Calculated properties

Calculations on the reaction [C6H6N]* + HfCp2Cl2 → Cl* + [C6H6N]Hf(C5H5)2Cl* (HfCp2Cl2 = dichlorobis(cyclopentadienyl)hafnium) at a full inhibitor layer of aniline (bound by aniline → C6H6N* + ½ H2; 2.7 per nm²) on bare W(110) (1.48 nm² cell, gas at 10 Pa) with transition-state theory on r²SCAN+rVV10 (remark: not checked against measurements; an unconfirmed saddle; with estimated vibrations) yield a log10 of the prefactor of the reaction from the adsorbed state in s⁻¹ (250 °C) of 12.0 and a log10 of the rate constant of the reaction from the adsorbed state in s⁻¹ (250 °C) of 0.2.
Calculations on the reaction C6H11O* + H2 → C6H12O + H* at a full inhibitor layer of 3-hexyne (bound by hexyne + H* → C6H11*; 2.8 per nm²) on OH-covered wurtzite CoO(0001) (5.7 bridging OH/nm²) as a model for the native oxide on Co (1.40 nm² supercell, gas pressure 10 Pa) with transition-state theory on rev-vdW-DF2//r²SCAN+rVV10 (remark: r2SCAN+rVV10 missed its lab check on layers' densities and losses; this method nearly closes the oxide's gap) yield a log10 of the net rate per site in s⁻¹, ignoring competing reactions (150 °C) of -9.4, a log10 of the net rate per site in s⁻¹, ignoring competing reactions (250 °C) of -6.7, a log10 of the net rate per site in s⁻¹, ignoring competing reactions (350 °C) of -5.2 and a log10 of the net rate per site in s⁻¹, ignoring competing reactions (450 °C) of -4.2.
With r²SCAN+rVV10, we obtain for the reaction HfCp(NMe2)3 → Hf(C5H5)(NMe2)2* + NMe2* (HfCp(NMe2)3 = (cyclopentadienyl)tris(dimethylamido)hafnium) at a full inhibitor layer of butyltrihydroxysilane (bound by Si(nBu)(OH)3 → SiC4H11O3* + ½ H2; 5.4 per nm²), less one molecule per cell, on bare Cu(111) (1.48 nm² cell) (remark: not checked against measurements; a surface atom is drawn up, over an unknown barrier; from a constrained structure, not a true saddle; the inhibitors move aside, over an unknown barrier; the reference layer relaxed to a lower form) a transition-state energy (relative to the separated reactants) of 3.84 eV, an activation barrier (from the adsorbed state) of 4.43 eV and a shift of the transition-state energy by the inhibitor (inhibited less uninhibited surface, each at its best site) of 4.61 eV.
With transition-state theory on r²SCAN+rVV10, we obtain for the reaction [C6H5O3P]H* + Ru(EtCp)2 → [C6H5O3P]Ru(EtCp)* + EtCpH (Ru(EtCp)2 = bis(ethylcyclopentadienyl)ruthenium) at a full inhibitor layer of phenylphosphonic acid (bound by PhPO3H2 → PC6H6O3* + ½ H2; 4.5 per nm²) on clean TiN(100) surface (1.78 nm² supercell, gas pressure 10 Pa) (remark: not checked against measurements; from a constrained structure, not a true saddle; its electronic state is in doubt; with estimated vibrations) a log10 of the prefactor of the reaction from the adsorbed state in s⁻¹ (250 °C) of 13.5 and a log10 of the rate constant of the reaction from the adsorbed state in s⁻¹ (250 °C) of -53.8.
With transition-state theory on optB88-vdW//r²SCAN+rVV10, we obtain for the reaction O-H* + HfCl4 → O-HfCl3* + HCl at a full inhibitor layer of pivalic acid (bound by tBuCOOH + OH* → C5H9O2* + H2O; 3.3 per nm²) on amorphous HfO2 with 6.7×10¹⁴ OH/cm² (1.19 nm² supercell, gas pressure 10 Pa) (remark: not checked against measurements; one patch of a glass that a learned potential made; the inhibitors move aside, over an unknown barrier; with estimated vibrations) a Arrhenius activation energy of desorption of the gaseous product (250 °C) of 0.61 eV and a log10 of the rate constant of desorption of the gaseous product in s⁻¹ (250 °C) of 8.4.
With transition-state theory on r²SCAN+rVV10, we obtain for bis(ethylcyclopentadienyl)ruthenium adsorbed on a full inhibitor layer of bis(dimethylamino)dimethylsilane (bound by SiMe2(NMe2)2 → SiC6H17N2* + ½ H2; 0.7 per nm²) on bare Co(0001) surface (1.47 nm² supercell, gas pressure 10 Pa) (remark: not checked against measurements; with estimated vibrations) a log10 of the equilibrium fractional coverage by the intact molecule, ignoring reactions (250 °C) of -4.9.
With transition-state theory on r²SCAN+rVV10, we obtain for bis(ethylcyclopentadienyl)ruthenium adsorbed on a full inhibitor layer of butanethiol (bound by BuSH + NH2* → C4H9S* + NH3; 3.4 per nm²) on Si(100)-(2×1), with one NH2 and one H on each dimer, and every NH2 on the same side of the row (1.18 nm² cell, gas at 10 Pa) (remark: not checked against measurements; with estimated vibrations) a log10 of the equilibrium fractional coverage by the intact molecule, ignoring reactions (250 °C) of -8.6.
With r²SCAN+rVV10, we obtain for the reaction RuCp2 → Ru(C5H5)* + C5H5* (opening one of the surface's Si-O bonds; RuCp2 = bis(cyclopentadienyl)ruthenium) on α-cristobalite SiO2(101) with 4.9 Cl per nm² (1.63 nm² cell) (remark: this method missed its lab check on barriers; other bonds change too) an activation barrier (from the adsorbed state) of 5.89 eV and a transition-state energy (relative to the separated reactants) of 5.39 eV.
With r²SCAN+rVV10, we obtain for the reaction Mo(MeCp)(CO)2(NO) → Mo(MeCp)(CO)(NO)* + CO (Mo(MeCp)(CO)2(NO) = dicarbonyl(methylcyclopentadienyl)(nitrosyl)molybdenum) on amorphous WO3 with an OH density of 4.1 nm⁻², as a model of native W oxide (A = 1.46 nm² per cell) (remark: one patch of a glass that a learned potential made) a Bader charge of the reacting O atom at the transition state of -1.03 e, a Bader charge of the reacting Mo atom at the transition state of 1.69 e and a Bader charge of the reacting C atom at the transition state of 1.07 e.
Calculations on the reaction C6H11O* + H2 → C6H12O + H* at a full inhibitor layer of 3-hexyne (bound by hexyne + H* → C6H11*; 2.7 per nm²) on amorphous MoO3 with 4.1 × 10¹⁴ OH/cm² (model of Mo native oxide) (1.46 nm² supercell, gas pressure 10 Pa) with transition-state theory on r²SCAN+rVV10 (remark: this method missed its lab check on layers' densities and losses; one patch of a glass that a learned potential made; the loss may only thin the layer; with estimated vibrations) yield a log10 of the net rate per site in s⁻¹, ignoring competing reactions (150 °C) of -22.1, a log10 of the net rate per site in s⁻¹, ignoring competing reactions (250 °C) of -17.2, a log10 of the net rate per site in s⁻¹, ignoring competing reactions (350 °C) of -13.9 and a log10 of the net rate per site in s⁻¹, ignoring competing reactions (450 °C) of -11.5.
Calculations on Mo(C6H6)2 adsorbed on a full inhibitor layer of acetylacetone (enol) (bound by Hacac + NH2* → C5H7O2* + NH3; 3.4 per nm²) on amorphous Si3N4 with 4.3 NH2 and 4.3 NH per nm² (1.16 nm² cell, gas at 10 Pa) with transition-state theory on HSE06-D3(BJ)//r²SCAN+rVV10 (remark: not checked against measurements; a structure isn't fully relaxed; one patch of a glass that a learned potential made; the slab has a lower form; with estimated vibrations) yield a log10 of the equilibrium fractional coverage by the intact molecule, ignoring reactions (250 °C) of -7.3.
With transition-state theory on ωB97M-V//r²SCAN+rVV10, we obtain for the reaction SiMe2(NMe2)2 → SiMe2(NMe2)* + NMe2* (with one of the surface's OH pulled off it and onto the Si in the product's settled form, so that the unit has no bond to the surface; SiMe2(NMe2)2 = bis(dimethylamino)dimethylsilane) on amorphous Al2O3 with 7.2 OH per nm² (1.11 nm² cell, gas at 10 Pa) (remark: r2SCAN+rVV10 missed its lab check on sticking probabilities; a product has no bond to the surface, and might desorb; one patch of a glass that a learned potential made; other bonds change too; the product can fall back, so it assumes a further step that takes 1 s; the saddle covers only part of the step; the slab has a lower form; with estimated vibrations) a log10 of the net rate per site in s⁻¹, ignoring competing reactions (150 °C) of -9.5, a log10 of the net rate per site in s⁻¹, ignoring competing reactions (250 °C) of -8.6, a log10 of the net rate per site in s⁻¹, ignoring competing reactions (350 °C) of -8.1 and a log10 of the net rate per site in s⁻¹, ignoring competing reactions (450 °C) of -8.7.
Calculations on RuO4 adsorbed on a full inhibitor layer of 1-hexyne (bound by BuCCH → C6H9* + ½ H2; 6.3 per nm²) on bare Ru(0001) (1.57 nm² cell) with r²SCAN+rVV10 (remark: the adsorbed precursor is ionized, so this holds only at about one per cell) yield a shortest distance from the molecule's Ru to an inhibitor's H of 3.04 Å, a height of the precursor's Ru above the undisturbed layer's top heavy atom of 2.5 Å and a net Bader charge of the adsorbed molecule of -0.43 e.
Calculations on the reaction Hf(NEtMe)4 → HfC9H24N3* + C3H8N* (Hf(NEtMe)4 = tetrakis(ethylmethylamido)hafnium) on bare NiSi(010) slab cut from the Pnma cell with b as its shortest edge (A = 2.26 nm² per cell) with r²SCAN+rVV10 (remark: the slab has a lower form) yield a length of the new N-Si bond in the product (shortest of 3) of 1.78 Å and a length of the new N-Si bond in the product (longest of 3) of 1.90 Å.
Calculations on the reaction MoCl5 → MoCl4* + Cl* at a full inhibitor layer of acetylacetone (enol) (bound by Hacac + OH* → C5H7O2* + H2O; 3.1 per nm²), less one molecule per cell, on amorphous Ta2O5 with 4.7 OH per nm² (1.27 nm² cell, gas at 10 Pa) with transition-state theory on rev-vdW-DF2//r²SCAN+rVV10 (remark: not checked against measurements; a product has no bond to the surface, and might desorb; from a constrained structure, not a true saddle; one patch of a glass that a learned potential made; other bonds change too; the product can fall back, so it assumes a further step that takes 1 s; the reference layer relaxed to a lower form; the slab has a lower form; with estimated vibrations) yield a log10 of the net rate per site in s⁻¹, ignoring competing reactions (400 °C) of -0.5 and a log10 of the net rate per site in s⁻¹, ignoring competing reactions (550 °C) of -2.8.
With transition-state theory on rev-vdW-DF2//r²SCAN+rVV10, we obtain for the reaction [C4H9S]* + Ru(tmm)(CO)3 → [C4H9S]Ru(tmm)(CO)2* + CO (Ru(tmm)(CO)3 = tricarbonyl(trimethylenemethane)ruthenium) at a full inhibitor layer of butanethiol (bound by BuSH → C4H9S* + ½ H2; 5.0 per nm²), less one molecule per cell, on (110)-oriented Mo with a (2×1) superstructure of O in threefold hollows (one O per two surface Mo atoms) (1.82 nm² supercell, gas pressure 10 Pa) (remark: not checked against measurements; a higher saddle may lie on the way; an unconfirmed saddle; the reference layer relaxed to a lower form; with estimated vibrations) a Arrhenius activation energy of the reaction from the adsorbed state (250 °C) of 2.30 eV, a log10 of the rate constant of the reaction from the adsorbed state in s⁻¹ (250 °C) of -9.7, a log10 of the reverse rate constant in s⁻¹ (250 °C) of 9.0 and a log10 of the reaction probability per collision (250 °C) of -24.6.
Calculations on bis(ethylcyclopentadienyl)ruthenium adsorbed on a full inhibitor layer of (dimethylamino)trimethylsilane (bound by SiMe3(NMe2) + H* → SiC3H9* + C2H7N; 2.5 per nm²), less one molecule per cell, on a-Si2N2O with NH2, OH and NH surface densities of 1.7, 3.4 and 3.4 nm⁻² (A = 1.18 nm² per cell) with transition-state theory on rev-vdW-DF2//r²SCAN+rVV10 (remark: not checked against measurements; one patch of a glass that a learned potential made; the slab has a lower form; with estimated vibrations) yield a log10 of the rate constant of molecular desorption in s⁻¹ (150 °C) of 11.9.
Calculations on the reaction [C6H6N]* + HfCl4 → Cl* + [C6H6N]HfCl3 at a full inhibitor layer of aniline (bound by aniline + OH* → C6H6N* + H2O; 3.3 per nm²) on hydroxylated hexagonal La2O3(0001) slab with a surface OH concentration of 10.0 nm⁻² (A = 1.20 nm² per cell) with rev-vdW-DF2//r²SCAN+rVV10 (remark: not checked against measurements; other bonds change too; the slab has a lower form; the surface has many forms, and lower ones may exist) yield a reaction energy (from the separated reactants to the separated products) of 0.04 eV.
With transition-state theory on rev-vdW-DF2//r²SCAN+rVV10, we obtain for the reaction O-H* + Ru(tmm)(CO)3 → O-Ru(CO)3(tmm·H)* (Ru(tmm)(CO)3 = tricarbonyl(trimethylenemethane)ruthenium) on Si0.5Ge0.5(100) terminated with OH on the Si atom and H on the Ge atom of every dimer, on alternate sides of the row (1.22 nm² supercell, gas pressure 10 Pa) (remark: this method missed its lab check on sticking probabilities; a lower path may exist; one random arrangement of the alloy; the product can fall back, so it assumes a further step that takes 1 s; the saddle covers only part of the step; the saddle may be that of another motion) a log10 of the net rate per site in s⁻¹, ignoring competing reactions (150 °C) of -9.0, a log10 of the net rate per site in s⁻¹, ignoring competing reactions (250 °C) of -10.0, a log10 of the net rate per site in s⁻¹, ignoring competing reactions (350 °C) of -10.7 and a log10 of the net rate per site in s⁻¹, ignoring competing reactions (450 °C) of -11.2.
Calculations on MoCl5 adsorbed on a full inhibitor layer of butanal (bound by butanal + H* → C4H9O*; 3.0 per nm²), less one molecule per cell, on monoclinic ZrO2(-111), hydroxylated (4.5 bridging OH per nm²) (1.33 nm² supercell, gas pressure 10 Pa) with transition-state theory on optB88-vdW//r²SCAN+rVV10 (remark: not checked against measurements; with estimated vibrations) yield a log10 of the equilibrium fractional coverage by the intact molecule, ignoring reactions (400 °C) of -2.4.
Calculations on the reaction C3H9OSi* + H* → C3H10OSi at a full inhibitor layer of (dimethylamino)trimethylsilane (bound by SiMe3(NMe2) + H* → SiC3H9* + C2H7N; 2.8 per nm²) on OH-terminated wurtzite ZnO(0001) with a bridging hydroxyl density of 5.6 nm⁻² (A = 1.44 nm² per cell) with transition-state theory on HSE06-D3(BJ)//r²SCAN+rVV10 (remark: r2SCAN+rVV10 missed its lab check on layers' densities and losses; the polar slab has an unscreened field; the saddle may be that of another motion) yield a Arrhenius activation energy of the forward reaction (250 °C) of 1.60 eV, a log10 of the rate constant of the forward reaction in s⁻¹ (250 °C) of -2.2 and a log10 of the reverse rate constant in s⁻¹ (250 °C) of 9.0.
Calculations on an inhibitor layer of butanethiol (bound by BuSH → C4H9S* + ½ H2) on bare Rh(111) surface (A = 0.99 nm² per cell) with optB88-vdW//r²SCAN+rVV10 (remark: r2SCAN+rVV10 missed its lab check on layers' densities and losses; its electronic state is in doubt) yield a saturation coverage (until sites run out or further molecules gain over 2.0 eV less than the first) of 7.0 molecules per nm².